| Compound | Symmetry | Case | Functional | Remark | Result |
|---|---|---|---|---|---|
| GdTaO₄ | P2/c, No. 13 | Ta-site Ge, sublattice concentration 1/4 | GGA-PBEsol | - | lattice constant a 5.084 Å; lattice constant b 5.431 Å; lattice constant c 5.347 Å; mean distance from the doped site to its 6 nearest neighbours 2.077 Å; change in volume per atom -1.357 % |
| Ag₅Sn | Cmmm, No. 65 | - | r2SCAN+D3(BJ) | - | density of states within about 0.2 eV of the Fermi level 0.276 states/eV per atom |
| Ba2Sr6Mg | Immm | - | AM05 | - | density of states within about 0.4 eV of the Fermi level 1.074 states/eV per atom |
| SrNi₆P₂ | P4/mmm, No. 123 | neutral P vacancy, 36-atom host supercell, chemical potentials taken from the elemental phases | GGA-PBEsol | - | formation energy 2.80 eV |
| γ′-TiCo₃(311) surface | - | 4.3 Å slab | r2SCAN+rVV10 | doubtful | magnetic moment 0.82 μB per atom |
| Ag₂ZnSnS₄ | I4̄, No. 82 | Sn-site Ge, sublattice concentration 1/4 | PET-MAD-S 1.6 (machine-learned potential) | - | substitution energy 0.13 eV |
| Ge₁₀Si₅C | P1, No. 1 | neutral Si vacancy (site 3 of 5), 32-atom host supercell, chemical potentials taken from the elemental phases | r²SCAN | - | formation energy 2.51 eV |
| brownmillerite Ca₂Al₂O₅ | - | Al-site Au (6-fold site), sublattice concentration 1/8 | MS-PBEl | - | calculated widest gap near the Fermi level 2.454 eV; calculated gap between filled and empty levels 2.454 eV |
| ordered Sc₂Te₀.₅Se₂.₅ | C2, No. 5 | - | HSE | - | volume 25.2 Å³ per atom |
| ZrAgCu | P6̄m2, No. 187 | neutral C interstitial, 36 atoms per supercell | r²SCAN | - | density of states within about 0.4 eV of the Fermi level 0.572 states/eV per atom |
| Fe₂CoAl₄ | I4/mmm, No. 139 | - | HSE | doubtful: the average over energy may be far from the value at the Fermi level itself, and can even change the other way | density of states within about 0.4 eV of the Fermi level 0.270 states/eV per atom |
| Ti₃Te₂ | I4/mmm, No. 139 | neutral Ti vacancy (10-fold site), 45 atoms per supercell | r2SCAN+D3(BJ) | - | mean outward shift of the defect site's first shell of neighbours -0.092 Å; largest shift of a host atom 0.220 Å |
| TiV₂WN₂ | Imm2, No. 44 | - | HSE | - | calculated band gap 0.00 eV |
| MgWRh2 | P4/mmm | (110) surface, 4.0 Å film | HISS | doubtful: it includes the strain energy of another functional's geometry | surface energy 2.40 J/m² |
| HfZr₂ZnP | Cmc2₁, No. 36 | - | GGA-PBEsol | - | formation energy -0.68 eV per atom |
| Na₃LiB₄C₄ | P6̄m2, No. 187 | - | HSE | - | elastic constant C33 224.7 GPa; elastic constant C44 43.53 GPa; highest zone-centre vibration of the computed cell 1131 cm⁻¹; Poisson's ratio (Hill average) 0.194 |